First-principles data

| crystal | case | method | remark | result |
|---|---|---|---|---|
| clean W(110) | one impact of a neutral 50 eV Ar atom, incident perpendicular to a 0 K slab, targeted 0.1 Å from the uppermost W atom, undeflected path passing 0.10 Å from a top W atom and 1.48 Å from one 2.1 Å below the top, depths positive below and negative above the uppermost host atom | r2SCAN molecular dynamics | one trajectory, not a mean | gain in potential energy (at 391.3 fs) 11.58 eV |
| Si(100)-(2×1), with one NH2 and one H on each dimer, and every NH2 on the same side of the row | recoil ejection of NH2 from the surface, 4.814 eV center-of-mass recoil of NH2 along the outward normal, with its N atom 0.61 Å below the highest atom and 1 N-Si bond to the substrate, cell area 1.18 nm², T = 0 K, one trajectory | r2SCAN molecular dynamics | - | gain in potential energy (at 7.41 fs) 1.33 eV; gain in potential energy (at 16.19 fs) 2.50 eV; gain in potential energy (at 28.19 fs) 3.46 eV; gain in potential energy (at 46.19 fs) 4.02 eV |
| bare Pt(111) | one impact of a neutral 6.8 eV Xe atom, incident at 30° from the normal, on a line that passes 0.39 Å from Pt at the top and 0.99 Å from Pt 2.3 Å below the top, slab at 0 K, depths below the host's highest atom, negative above it | r2SCAN molecular dynamics | one trajectory, not a mean | gain in potential energy (at 130.6 fs) 2.51 eV; gain in potential energy (at 172.6 fs) 2.40 eV; gain in potential energy (at 208.6 fs) 2.95 eV; gain in potential energy (at 244.6 fs) 2.95 eV; gain in potential energy (at 280.6 fs) 2.57 eV; gain in potential energy (at 322.6 fs) 2.10 eV |